The recoil ejection of S from the surface of monolayer of MoS2, then modified (S replaced by 2 O: 2.9 per nm²) (kick along the outward normal to the S atom, which has 4 S-Mo bonds to the surface and lies 2.17 Å below the highest atom, 1.40 nm² cell at 0 K, one trajectory after a recoil of 7.75 eV) was studied in r2SCAN molecular dynamics, where its S rise (t = 8.1 fs) equals 0.54 Å, its S rise (t = 17.57 fs) equals 1.06 Å, its S rise (t = 27.66 fs) equals 1.50 Å, its S rise (t = 43.21 fs) equals 2.03 Å, its S rise (t = 61.12 fs) equals 2.53 Å and its S rise (t = 82.12 fs) equals 3.03 Å.